Calculated properties

Formula; Space group; System; Method; Remark; Result
interstitial H near the Al2O3–InP(001) interface (In-terminated InP); -; 0.5 Å into the amorphous Al2O3 from interface 2, the lower cation-terminated (001) face of InP against Al2O3, bonded to 1 O at charge +1; DFT-r2SCAN; "one site in one model; shallow levels aren't counted; includes a wider rearrangement of the stack"; charge state stable throughout the band gap of InP 1 e
reaction of Ir(acac)2* with O* to form Ir(CH3C(O)CHC(CH2)O)(acac)* and OH* on the Ir(100) surface; -; acac: acetylacetonate; rev-vdW-DF2; this method puts whole depositions too far uphill; ΔE_rxn (species adsorbed separately) -0.67 eV
Ge(001)-(2×1) with no spectator adsorbates around the reaction site; -; "reaction SiCl3* → SiCl2* + Cl* (decomposition of an adsorbed fragment; the group's Cl moves to a surface Ge atom that is two bonds from its site, and its Si atom bonds to a surface Ge atom that is two bonds from its site) at the two atoms of one dimer (Ge-SiCl3 and Ge-Cl), lateral cell area of 2.56 nm²"; transition-state theory on RPBE//r²SCAN+rVV10; "r2SCAN+rVV10 missed its lab check on barriers; a state with two lone dangling bonds may have a lower, spin-polarized form; the saddle may be that of another motion; this method's largest rise lies between other states"; "lg(k/s⁻¹) at 300 °C 3.3; lg(k/s⁻¹) at 400 °C 4.7; lg(k/s⁻¹) at 500 °C 5.8"
aqueous H3PO4 plus H3O⁺ cleavage of the Si-O bond at Si(OH)2-O in the strained SiO2 ring model Si(OH)2O(SiH2O)2; -; associative route in 1 M pre-associated etchant with 3 extra explicit solvent waters; r²SCAN-D4/SMD//B3LYP-D4; this method missed its lab check; "ΔG(separated reactants → reactant complex) at 25 °C 26.3 kJ/mol; first transition-state free energy referenced to the reactants at infinite separation (silicon–oxygen bond formation, 25 °C) 63.9 kJ/mol; free energy of intermediate 1 (adduct) at 25 °C with respect to the separated reactants 51.1 kJ/mol; free energy of the second transition state (2 hydrogen transfers) with respect to the isolated reactants at 25 °C 59.1 kJ/mol; ΔG of the second intermediate vs. separated reactants (adduct, 25 °C) 57.4 kJ/mol; free energy of TS3 with respect to the isolated reactants at 25 °C for Si–O bond cleavage with 2 hydrogen transfers 64.6 kJ/mol"
antipolar o-HfO2 (210) film (Pbca, freestanding, 8 cation layers thick); -; indexing cell 10.0 Å × 5.2 Å × 5.0 Å, H2O uptake of 6 per 73 Å² per side; r²SCAN+rVV10; "not checked against measurements; sensitive to the arrangement of H; the k-mesh can miss a band edge"; "two-surface average ionization energy (IE) 6.36 eV; mean electron affinity of the two faces 1.37 eV; theoretical E_g (counting any surface states) 4.98 eV"
gas-phase ion-pair formation e⁻ + ZrF4(NCMe) → ZrF4⁻ + MeCN⁺ + e⁻; -; NCMe: acetonitrile; CCSD(T)//ωB97X-D3(BJ); not checked against measurements; 0 K thermochemical threshold energy 12.36 eV
gaseous Zr(NH2)(NMe2)2; -; name: amidobis(dimethylamido)zirconium; G0W0@ωB97X-D3(BJ)//ωB97X-D3(BJ); not checked against measurements; "E_B of occupied level 13 (numbered from the HOMO, degenerate levels grouped) 15.7 eV; E_B of occupied level 14 (numbered from the HOMO, degenerate levels grouped) 15.8 eV; E_B of occupied level 15 (numbered from the HOMO, degenerate levels grouped) 19.7 eV; E_B of occupied level 16 (numbered from the HOMO, degenerate levels grouped) 22.8 eV; E_B of occupied level 17 (numbered from the HOMO, degenerate levels grouped) 25.1 eV; E_B of occupied level 18 (numbered from the HOMO, degenerate levels grouped) 26.9 eV"
a-In-Ga-O (cation ratio In:Ga = 1:5); -; O atom (bonded to 1 In and 2 Ga at 1.84 to 2.16 Å), defect-free quenched configuration #4; r²SCAN with semicore states; "such values missed their lab check; a learned potential made the glass"; oxygen-17 quadrupolar coupling C_Q 5.95 MHz
interstitial H near the interface of HfO2/SiO2 on Si(001); -; 2.8 Å into the amorphous SiO2 from interface 3, the second interface of SiO2 with HfO2, bonded to 1 O at charge +1, bonded to 1 Si at charge -1, Fermi level at the VBM of Si, against H2 molecules; HISS; "one site in one model; includes a wider rearrangement of the stack; its rebonding leaves an atom further out short of a bond; not checked against measurements"; E_f (q = -1) 1.56 eV
H adsorbed on the Al/Co-terminated (110) surface of CoAl with 6.6 preadsorbed Cl atoms per nm²; -; lateral cell area: 0.91 nm²; rev-vdW-DF2; -; "total net Bader charge summed over the adsorbate atoms -0.46 e; adsorption-induced work function change -0.01 eV; ω_max of the adsorbate (harmonic) 1259 cm⁻¹"
adsorbate-free Cu(110); -; band of the symmetric Si-C stretch of CH3 bonded to Si (one mode per cell) at the reacting site after the step SiMe3(NMe2) → SiMe3* + NMe2*, A_cell = 1.1 nm²; DFT-PBEsol; "such values missed their lab check in r2SCAN+rVV10; the product may have lower forms"; harmonic frequency 601 cm⁻¹
antipolar Pbca-HfO2 with 12.5% of the host cations replaced by aluminum and 3.12% of the oxygen sites left vacant to compensate; -; epitaxially strained to the (111) plane of the polar phase at 0% biaxial strain, in its own lowest-energy orientation, single Hf28Al4O62 SQS; r²SCAN+rVV10; -; "mean net Bader charge of Al 2.59 e; mean net Bader charge of Hf 2.72 e; mean net Bader charge of O -1.40 e"
one C atom replacing Si in the vicinity of the SiO2/4H-SiC(11-20) interface; -; 3-C, 1-O bonded site in 4H-SiC, 0.9 Å from interface 1; HISS; "one site in one model; the same calculation in HSE06 missed its lab check"; "Fermi level above the 4H-SiC VBM at which charge states +1 and 0 have equal formation energy 0.07 eV; Fermi level above the 4H-SiC VBM at which charge states 0 and -1 have equal formation energy 3.49 eV"
gaseous SiMe2F2; -; name: difluorodimethylsilane; binary-encounter-Bethe (BEB) theory on G0W0 levels//ωB97X-D3(BJ); not checked against measurements; electron kinetic energy at the ionisation cross-section peak (E_peak) 88 eV
a-Ga-Zn-O (cation ratio Ga:Zn = 1:1); -; "O atom (bonded to 3 Ga; 3.50 Å from the defect) at an O vacancy holding one H (charge -1; as H on metal; the missing O was bonded to 1 Ga and 2 Zn; nearest metals Zn at 1.5 Å, Zn at 2.1 Å, Ga at 2.7 Å, Ga at 2.9 Å and Ga at 3.4 Å)"; HSE06 on r²SCAN geometries; "such values missed their lab check; a learned potential made the glass; metals trap two of the electrons"; oxygen-17 quadrupolar coupling C_Q 5.52 MHz
bare Au(111) substrate; -; ordered monolayer of the phosphonic acid C11H26NO3P (R-PO(OH)2 → RPO3H* + ½ H2, R = 11-aminoundecyl), coverage 4.58 molecules nm⁻², 1 per surface cell; BEEF-vdW on rev-vdW-DF2 geometries; "this kind of calculation missed its lab check; such changes were mostly too negative; without the herringbone reconstruction"; overlayer-induced change in work function ΔW -0.87 eV
Sb in place of one Si atom 0.4 Å below the Sc-terminated ScSi(010) surface; -; axes c < a < b, Sb relaxes off the site; RPBE on rescaled rev-vdW-DF2 geometries; "the same calculation in rev-vdW-DF2 missed its lab check on pure metals; run without spin, though it may be magnetic"; substitutional impurity formation energy (μ_Sb set by gaseous SbH3 minus 3/2 H2, μ_Si by bulk solid Si) -1.12 eV
Os2Al3; I4/mmm; free-standing 2.12 nm thick (001) film, 15 atomic layers, both faces Al-terminated and cut 1.26 Å above the next Os layer; PBEsol on rescaled r²SCAN geometries; -; N(E_F) 0.275 states/(eV atom)
amorphous oxide with a metal composition of In:Ga:Zn = 1:3:6; -; "O atom (bonded to 2 Ga and 1 Zn; 2.90 Å from the defect) at an O vacancy holding two H (charge +2; as one H on metal and a hydroxyl; the missing O was bonded to 2 Ga and 1 Zn; nearest metals Ga at 1.8 Å, Ga at 1.9 Å, Zn at 2.6 Å, Zn at 3.2 Å and Ga at 3.4 Å)"; LAK on r²SCAN geometries; "such values missed their lab check; a learned potential made the glass"; oxygen-17 quadrupolar coupling C_Q 4.58 MHz
amorphous La2Hf2O7; -; reaction La-O + NH3 → La-NH2 + H-O of one molecule with one La-O bond, at one 2.55 Å bond picked as typical, with the attacked La bonded to 8 O, and the leaving O to 1 Hf and 3 La at angles of 90°, 102° and 103° to the bond, at the transition state; r²SCAN+rVV10; "a learned potential made the glass; other bonds change too; a higher saddle may lie on the way"; "imaginary normal-mode frequency with the remainder of the glass matrix immobilized 586 cm⁻¹; distance between the attacked La and the leaving O 2.75 Å; La(attacked)–N(molecule) distance 2.88 Å; separation of the migrating hydrogen from the molecule-derived nitrogen 2.30 Å; distance d(O–H) between the leaving and transferred atoms 0.97 Å"
a-Ga-Zn-O (cation ratio Ga:Zn = 1:2); -; "Ga atom (with a share of the trapped electrons; neighbours O at 1.84, 1.88 and 2.14 Å; nearest metal Ga at 2.56 Å; 1.49 Å from the defect) at an O vacancy holding one H (charge -1; as H on metal; the missing O was bonded to 3 Ga; nearest metals Ga at 1.5 Å, Ga at 1.9 Å, Ga at 2.0 Å, Zn at 2.5 Å and Zn at 3.4 Å)"; DFT-r2SCAN; "a learned potential made the glass; it may ionize in a larger cell; metals trap two of the electrons, and in HSE06 such forms are almost never as stable as charge +1"; s-electron gain inside the atomic sphere vs. the same atom with no defect 0.14
reaction Ni(tmeda)Cl2* → NiCl2* + tmeda* on Al/Ni-terminated NiAl(110) precovered with 5.5 C2H5 per nm²; -; 1.64 nm² cell, tmeda: tetramethylethylenediamine; optB88-vdW//rev-vdW-DF2; "the same calculation in rev-vdW-DF2 missed its lab check on clean surfaces' barriers; the layer has a lower arrangement that the search missed; the search may have missed a lower arrangement of the layer; the clean surface's value is doubtful; DFT didn't follow the whole path; it binds differently on the clean surface"; E_TS(covered) − E_TS(clean), both relative to the gas phase 0.79 eV
ordered AlSb0.5As0.5; P-4m2; Ti at an interstitial site, alloy with ordered site occupancies; DD-RSH-CAM; "a lower state may be missing; spin-orbit coupling matters here, and is left out; less sure for a partly filled d or f shell; this method missed its lab check"; "(+2/+1) double donor level above the valence band 0.69 eV; (+2/+1) double donor level below the conduction band 0.73 eV"
ScAl3; Pm-3m; fluorine atoms inserted at random interstitial positions, defect-to-lattice-site ratio 5.8:100; DFT-PBEsol; the interstitials may not be on their most stable site; "root mean square deviation (RMSD) of atomic positions from the lattice sites 0.14 Å; ε₁,max over all cells, relative to the perfect crystal at equal volume, ±2 points 0.2 %; average CN (interstitial–Al) 2.1; average CN (interstitial–Sc) 0.5"
single Sc atom on free-standing monolayer 1H-WSe2 with one Se of the top layer substituted by O; -; -; rev-vdW-DF2 on r²SCAN+rVV10 geometries; not checked against measurements; "penetration barrier from above, relative to the landing site 3.08 eV; E_a for penetration of the sheet from below, from the landing site 1.55 eV"
the reaction Ni(CH2CHCH2)(Cp)* → Ni(Cp)* + CH2CHCH2* on Ni/Si-terminated NiSi(111) precovered with 7.8 Ni per nm²; -; 1.16 nm² cell; rev-vdW-DF2; "this method missed its lab check on clean surfaces' barriers; an adsorbed state may be short-lived; the barrier may be far too high, as the top wasn't joined to the reactant; a lower path, on which other bonds change too, may exist; no saddle, as the path falls straight to the products"; barrier along the proposed path, relative to the adsorbed reactant 0.27 eV
amorphous In-Ga-Zn oxide (In:Ga:Zn = 5:1:6); -; "In atom (neighbours O at 2.05, 2.11, 2.12, 2.22 and 2.26 Å; nearest metal Zn at 3.01 Å; 2.66 Å from the defect) at interstitial H (charge +1; as a hydroxyl; nearest metals Ga at 2.6 Å, In at 2.7 Å, In at 2.8 Å, In at 2.9 Å and Zn at 3.3 Å)"; LAK on r²SCAN geometries; "such values missed their lab check, which had only other elements; a learned potential made the glass"; "¹¹⁵In quadrupolar coupling constant C_Q -219 MHz; EFG tensor asymmetry 0.60"
adsorbed N2 on Ru(0001) bearing 1.3 preadsorbed 2,3-dimethylbutadiene (dmbd) molecules per nm²; -; 1.59 nm² cell, dmbd: 2,3-dimethylbutadiene; rev-vdW-DF2; this method missed its lab check on clean surfaces; adsorption energy E_ads (negative = bound) -0.82 eV
HfC; Fm-3m; Zn diffusion by exchange with a vacancy, C-site substitutional–vacancy pair, vacancy also on the C site; PBEsol on r²SCAN geometries; the same calculation in r2SCAN missed its lab check; extrinsic diffusion activation energy (fixed vacancy concentration) 3.56 eV
w-AlN; -; Be dopant on an Al site complexed with a vacancy on the N sublattice, charge -1, spin 1/2, about Cs symmetry, nucleus: Al with 3 N at 1.92 to 1.96 Å, 2.98 Å from the atom with the most spin, mean of 2 alike; DFT-HSE06; the isotropic part lacks core polarization; "isotropic ²⁷Al HFCC 85.2 MHz; ²⁷Al anisotropic hyperfine constant b (A∥ = a + 2b) 14.1 MHz"
Y,V-codoped polar orthorhombic Hf0.5Zr0.5O2 (Pca2₁) with 9.38% Y and 9.38% V on the cation sites; -; zero external stress, random alloy modelled by one Hf13Zr13Y3V3O64 SQS; DFT (LDA); -; "orientationally averaged static dielectric constant, clamped cell 37.2; static relative permittivity ε_r along the long axis a at constant strain 32.9; low-frequency dielectric constant along [010], clamped cell 35.6; static dielectric constant parallel to the polarization axis c at constant strain 43.0"
FeSi-type RuSi; P213; K at an interstitial site; DFT-r2SCAN; "a lower state may be missing; the guest may have taken a host atom's site"; "number of unpaired electrons in the +1 charge state 0.0; number of unpaired electrons in the 0 charge state 1; m_loc(K), q = 0, PAW-sphere projection 0.01 Bohr magnetons"